Computed values

YPt2/GaN (0001) Schottky contact
functional: r2SCAN with HSE06 band edges
remark: this method failed its lab check
electron barrier: 1.43 eV
hole barrier: 1.72 eV

LaB6/InAlAs2 (110) Schottky contact
functional: r2SCAN with HSE06 band edges
remark: this method failed its lab check
electron barrier: 0.82 eV
hole barrier: 0.54 eV

Ni3Si/Si (111) Schottky contact, with segregated C
functional: r2SCAN with HSE06 band edges
remark: this method failed its lab check
electron barrier: 0.60 eV
hole barrier: 0.52 eV

TaN (100)/1L-ZrS2
functional: r2SCAN+rVV10 with HSE06 band edges
remark: this method failed a lab check: a barrier's change between two contacts, against spectra
electron barrier: 0.362 eV
hole barrier: 1.624 eV

a-Al0.5Hf0.5O1.27N0.32/InSb interface
functional: r2SCAN with hybrid band edges
remark: a learned potential made the glass; this method failed its lab check
electron barrier: 2.997 eV
hole barrier: 2.497 eV

a-Ta0.6Ba0.4O1.9/GaN interface
functional: r2SCAN with hybrid band edges
remark: a learned potential made the glass; this method failed a lab check: barrier for electrons
electron barrier: 1.937 eV

Pt (001)/ZnAl2O4 (001)
functional: r2SCAN+rVV10 with HSE06 band edges
electron barrier: 2.71 eV

amorphous Ta0.6Sc0.4O2.1 on monolayer MoS2
functional: r2SCAN with hybrid band edges
remark: a learned potential made the glass; this method failed its lab check
electron barrier: 1.823 eV
hole barrier: 1.975 eV

Ta/AlP (110) Schottky contact
functional: r2SCAN with HSE06 band edges
remark: this method failed a lab check: a barrier's change between two contacts on one III–V crystal; this method failed a lab check: a barrier's change between two nitrides or other such compounds on Si or Ge
electron barrier: 0.50 eV
hole barrier: 1.76 eV

hexagonal NiAs (10-11)/rhombohedral SrNiF6 (11-20) interface
functional: r2SCAN+rVV10 with HSE06 band edges
remark: this method failed a lab check: a barrier's change between two metals on one substrate
electron barrier: 0.55 eV
hole barrier: 3.28 eV

Y2C on GaN(10-10)
functional: r2SCAN with HSE06 band edges
remark: this method failed its lab check
electron barrier: 0.57 eV
hole barrier: 2.58 eV

Ti2Cu3 on Ge(001)
functional: r2SCAN with HSE06 band edges
remark: this method failed its lab check
electron barrier: 0.46 eV
hole barrier: 0.19 eV

Zr2Ga/InGaP2 (001) Schottky contact
functional: r2SCAN with HSE06 band edges
remark: this method failed its lab check
electron barrier: 0.72 eV
hole barrier: 1.01 eV

monolayer SnS on Ir(110)
functional: r2SCAN+rVV10 with HSE06 band edges
remark: the sheet didn't stay whole; this method failed a lab check: a barrier's change between two contacts, against spectra
electron barrier: 0.551 eV
hole barrier: 1.587 eV

cubic LaH2 (110)/cubic CdTe (110) interface
functional: r2SCAN+rVV10 with HSE06 band edges
remark: this method failed a lab check: a barrier's change between two metals on one substrate
electron barrier: 0.25 eV
hole barrier: 1.04 eV

monolayer ZrSe3 on TaSe2
functional: r2SCAN+rVV10 with HSE06 band edges
remark: this method failed a lab check: a barrier's change between two contacts, against spectra
electron barrier: 0.905 eV
hole barrier: 0.319 eV

Au (111)/LaGaO3 (120)
functional: r2SCAN+rVV10 with HSE06 band edges
electron barrier: 3.09 eV

ErH2/β-Ga2O3 (001) Schottky contact
functional: r2SCAN with HSE06 band edges
remark: this method failed its lab check; 4f levels left out
electron barrier: -0.28 eV
hole barrier: 4.46 eV

Fm-3m Pt(111) on F-43m InP(111)B
functional: r2SCAN+rVV10 with HSE06 band edges
remark: this method failed a lab check: a barrier's change between two metals on one substrate
electron barrier: 0.11 eV
hole barrier: 1.27 eV
measured: Pt on InP: Schottky barrier for electrons = 0.51 eV (n-type), Schottky barrier for holes = 0.72 eV ((100) face, p-type, in air)

MoSi2/CdS (0001) Schottky contact
functional: r2SCAN with HSE06 band edges
remark: this method failed a lab check: a barrier's change between two contacts on one III–V crystal; this method failed a lab check: a barrier's change between two nitrides or other such compounds on Si or Ge
electron barrier: -0.33 eV
hole barrier: 2.49 eV

Ti (0001)/α-silicon nitride-structured Si3N4 (0001)
functional: r2SCAN+rVV10 with HSE06 band edges
electron barrier: 2.82 eV

BeCu/In2AsP (001) Schottky contact
functional: r2SCAN with HSE06 band edges
remark: this method failed its lab check
electron barrier: 0.15 eV
hole barrier: 0.60 eV

Nb5Si3/AlGaSb2 (001) Schottky contact
functional: r2SCAN with HSE06 band edges
remark: this method failed its lab check
electron barrier: 0.62 eV
hole barrier: 0.23 eV

NbN/Ge (110) Schottky contact
functional: r2SCAN with HSE06 band edges
remark: this method failed its lab check
electron barrier: 0.70 eV
hole barrier: -0.05 eV

cubic MgCu2 (110)/rhombohedral KDyS2 (10-14) interface
functional: r2SCAN+rVV10 with HSE06 band edges
remark: this method failed a lab check: a barrier's change between two metals on one substrate; 4f levels left out
electron barrier: 0.61 eV
hole barrier: 2.55 eV

Pt5Ga3 on AlGaN2(0001)
functional: r2SCAN with HSE06 band edges
remark: this method failed its lab check
electron barrier: 1.96 eV
hole barrier: 2.22 eV

Sc (0001)/1L-SnSe
functional: r2SCAN+rVV10 with HSE06 band edges
remark: the sheet didn't stay whole; this method failed a lab check: a barrier's change between two contacts, against spectra
electron barrier: 0.803 eV
hole barrier: 0.742 eV

amorphous Ti0.8Sc0.2O1.9 on GaN
functional: r2SCAN with hybrid band edges
remark: a learned potential made the glass; this method failed a lab check: barrier for electrons
electron barrier: 0.678 eV

V3Si/AlSb (001) Schottky contact
functional: r2SCAN with HSE06 band edges
remark: this method failed a lab check: a barrier's change between two contacts on one III–V crystal; this method failed a lab check: a barrier's change between two nitrides or other such compounds on Si or Ge
electron barrier: 0.98 eV
hole barrier: 0.59 eV

hexagonal Pd2Si (10-10)/rhombohedral SrCN2 (01-12) interface
functional: r2SCAN+rVV10 with HSE06 band edges
remark: this method failed a lab check: a barrier's change between two metals on one substrate
electron barrier: 2.50 eV
hole barrier: 1.91 eV

Ho on ZnTe(001)
functional: r2SCAN with HSE06 band edges
remark: this method failed a lab check: a barrier's change between two contacts on one III–V crystal; this method failed a lab check: a barrier's change between two nitrides or other such compounds on Si or Ge; 4f levels left out
electron barrier: 0.62 eV
hole barrier: 1.34 eV

RhSn2/InGaP2 (001) Schottky contact
functional: r2SCAN with HSE06 band edges
remark: this method failed its lab check
electron barrier: 1.07 eV
hole barrier: 0.67 eV